First-principles data

[harmonic transition-state theory on RPBE//rev-vdW-DF2] dissociation of adsorbed cyclo[CCH2CH2CHCCH2CHCH] into cyclo[CCH2CHCHCCH2CHCH]* and H* on Rh(100): log10 of the forward rate constant in s⁻¹ at 200 °C = 8.2, log10 of the forward rate constant in s⁻¹ at 300 °C = 9.0, log10 of the forward rate constant in s⁻¹ at 400 °C = 9.5, log10 of the reverse rate constant in s⁻¹ at 300 °C, per site at unit coverages = 7.6
[harmonic transition-state theory on RPBE//rev-vdW-DF2] CH2CCHC* dissociation into CH2C* and CHC* on C-precovered Ir(111) (3.9 C/nm²), cell cross-section 1.03 nm^2 (remark: the layer rearranges into a higher form than its reference, and a lower one may exist; the search may have missed a lower arrangement of the layer): log10 of the forward rate constant in s⁻¹ at 200 °C = -3.1, log10 of the forward rate constant in s⁻¹ at 300 °C = -0.1, log10 of the forward rate constant in s⁻¹ at 400 °C = 2.0, log10 of the reverse rate constant in s⁻¹ at 300 °C, per site at unit coverages = 3.5